Computed values

Crystal, Space group, System, Method, Remark, Result
In3AgRh2La3, No. 189, "(10-10) surface, 13.1 Å film", r²SCAN, -, DOS near E_F (about ±0.2 eV) 0.614 states/eV per atom
NbTi2Sb, -, "(110)-oriented slab, about 10 Å thick (on the ordered crystal's own axes), with P for the outermost Sb", GGA-PBEsol, -, DOS near E_F (about ±0.2 eV) 1.102 states/eV per atom
V4W5, C2/m, "(010) surface, 8.6 Å film", HSE03, -, DOS near E_F (about ±0.2 eV) 0.752 states/eV per atom
Y3Pd2, P4/mbm, "(100) surface, 3.8 Å film", MS-PBEl, -, DOS near E_F (about ±0.2 eV) 1.084 states/eV per atom
CoIr2, -, "(110)-oriented slab, about 9 Å thick ({100} on the underlying cubic axes), with Fe for the outermost Co", GGA-PBEsol, -, DOS near E_F (about ±0.2 eV) 1.322 states/eV per atom; spin polarization near the Fermi level -10.03 %; largest single-site spin moment (m_max) 2.628 μ_B
IrNi3B2, -, "(100) film, about 11 Å thick ({111} on the underlying cubic axes), with Pd for the outermost Ir", r²SCAN, -, DOS near E_F (about ±0.2 eV) 0.395 states/eV per atom
SnPd7P2, No. 69, "(110) surface, 5.9 Å film", r²SCAN+D3(BJ), -, DOS near E_F (about ±0.2 eV) 0.444 states/eV per atom
AuPtCa2, No. 123, "(110) surface, 9.9 Å film", HSE06, doubtful, DOS near E_F (about ±0.2 eV) 0.378 states/eV per atom
Al2Cu3NiHf2, No. 156, "(11-20) surface, 10.4 Å film", r²SCAN, -, DOS near E_F (about ±0.2 eV) 0.537 states/eV per atom
GaCuHf4, No. 124, "(101) surface, 8.1 Å film", r²SCAN, -, DOS near E_F (about ±0.2 eV) 0.923 states/eV per atom
WGe2, -, "(101) film, about 12 Å thick, with Al for the outermost Ge", r²SCAN, -, DOS near E_F (about ±0.2 eV) 0.501 states/eV per atom
SnCsSb, No. 12, -, WC, -, DOS near E_F (about ±0.2 eV) 0.154 states/eV per atom
Ti2CAs, R-3m, -, BEEF-vdW, -, DOS near E_F (about ±0.2 eV) 0.692 states/eV per atom; avg. Fermi velocity v_F 3.084 10⁵ m/s
Al2CuNi, No. 225, "(110) surface, 6.2 Å film", LDA, -, DOS near E_F (about ±0.2 eV) 0.395 states/eV per atom
Zn2Pd3Pt2, No. 12, "(100) surface, 8.7 Å film", mBEEF, -, DOS near E_F (about ±0.2 eV) 0.808 states/eV per atom
Hf3Sc2YN6, No. 12, "(010) surface, 14.4 Å film", r²SCAN, -, DOS near E_F (about ±0.2 eV) 0.324 states/eV per atom
Ag3GaAl2, Pmmn, "(010) surface, 17.5 Å film", optB86b-vdW, doubtful, DOS near E_F (about ±0.2 eV) 0.258 states/eV per atom
AuY, No. 63, "(100) surface, 5.5 Å film", r²SCAN, -, DOS near E_F (about ±0.2 eV) 0.610 states/eV per atom
NiMo4Ta5, No. 123, "(110) surface, 6.8 Å film", GGA-PBEsol, -, DOS near E_F (about ±0.2 eV) 1.046 states/eV per atom
Cu5CoY6, No. 71, "(001) surface, 14.4 Å film", r²SCAN+rVV10, -, DOS near E_F (about ±0.2 eV) 0.709 states/eV per atom
CoIn2, I4/mcm, -, GGA-PBEsol, -, DOS near E_F (about ±0.2 eV) 0.733 states/eV per atom; G_VRH 46.84 GPa; E_Hill 108.5 GPa; single-crystal elastic constant C11 135.7 GPa; single-crystal elastic constant C12 63.38 GPa; single-crystal elastic constant C13 10.78 GPa
Ag2Al, C2/m, "(100) surface, 4.9 Å film", r²SCAN, -, DOS near E_F (about ±0.2 eV) 0.413 states/eV per atom
Pd2Ni2AgIn5, P3m1, "(11-20) surface, 8.8 Å film", HSE06, -, DOS near E_F (about ±0.2 eV) 0.426 states/eV per atom
Ni2Y2Te, No. 187, "(11-20) surface, 4.0 Å film", GGA-PBEsol, -, DOS near E_F (about ±0.2 eV) 0.714 states/eV per atom
Al6AuLa2Ge4, No. 166, "(10-11) surface, 3.7 Å film", GAM, -, DOS near E_F (about ±0.2 eV) 0.542 states/eV per atom
Ga4NiRu2La, No. 166, "(10-10) surface, 3.6 Å film", HSE06, -, DOS near E_F (about ±0.2 eV) 0.285 states/eV per atom
Zr3Co2PtAl3, P-62m, "(10-10) surface, 6.0 Å film", r²SCAN, -, DOS near E_F (about ±0.2 eV) 0.981 states/eV per atom
AlNiCoTa, No. 216, "(110) surface, 6.3 Å film", HSE06, -, DOS near E_F (about ±0.2 eV) 0.313 states/eV per atom
PdAg8, I4/mmm, "(100) surface, 8.6 Å film", MVS, -, DOS near E_F (about ±0.2 eV) 0.329 states/eV per atom
GaRh3, No. 221, "(111) surface, 10.9 Å film", GGA-PBEsol, -, DOS near E_F (about ±0.2 eV) 1.363 states/eV per atom
GaTi3, -, "(111)-oriented slab, about 9 Å thick", r²SCAN, -, DOS near E_F (about ±0.2 eV) 1.331 states/eV per atom
Ga2Zn2Pt2Mg, No. 166, -, BEEF-vdW, -, DOS near E_F (about ±0.2 eV) 0.239 states/eV per atom